Simulation summary

According to r²SCAN, AgAl4 (Immm) has a mean atoms-in-molecules (AIM) basin volume for Ag of 20.6 Å3 and a mean atoms-in-molecules (AIM) basin volume for Al of 15.2 Å3.
According to r²SCAN, Rb3Be2F8 (R-3m) has a mean atoms-in-molecules (AIM) basin volume for Rb of 24.3 Å3, a mean atoms-in-molecules (AIM) basin volume for Be of 1.3 Å3 and a mean atoms-in-molecules (AIM) basin volume for F of 16.1 Å3.
At the r²SCAN level, ordered Ba0.5Ca0.5CuGa (P-3m1) shows a mean atoms-in-molecules (AIM) basin volume for Ba of 29.7 Å3, a mean atoms-in-molecules (AIM) basin volume for Ca of 13.2 Å3, a mean atoms-in-molecules (AIM) basin volume for Cu of 22.6 Å3 and a mean atoms-in-molecules (AIM) basin volume for Ga of 25.5 Å3.
At the r²SCAN level, EuRu4Sb12 (Im-3) shows a mean atoms-in-molecules (AIM) basin volume for Eu of 21.4 Å3, a mean atoms-in-molecules (AIM) basin volume for Ru of 19.5 Å3 and a mean atoms-in-molecules (AIM) basin volume for Sb of 25.7 Å3.
At the r²SCAN+U+rVV10 level, Cl6CrNaPb (P-31c) shows a mean atoms-in-molecules (AIM) basin volume for Na of 9.7 Å3, a mean atoms-in-molecules (AIM) basin volume for Pb of 24.5 Å3, a mean atoms-in-molecules (AIM) basin volume for Cr of 9.2 Å3 and a mean atoms-in-molecules (AIM) basin volume for Cl of 30.6 Å3.
At the r²SCAN level, Cu2F8Sr (I-4) shows a mean atoms-in-molecules (AIM) basin volume for Sr of 16.3 Å3, a mean atoms-in-molecules (AIM) basin volume for Cu of 9.4 Å3 and a mean atoms-in-molecules (AIM) basin volume for F of 13.5 Å3.
According to r²SCAN, AuIr2Ti2 (P4/mbm) has a mean atoms-in-molecules (AIM) basin volume for Ti of 9.1 Å3, a mean atoms-in-molecules (AIM) basin volume for Ir of 20.4 Å3 and a mean atoms-in-molecules (AIM) basin volume for Au of 20.4 Å3.
According to r²SCAN, Pd5Ti4 (P63/mcm) has a mean atoms-in-molecules (AIM) basin volume for Ti of 10.5 Å3 and a mean atoms-in-molecules (AIM) basin volume for Pd of 19.6 Å3.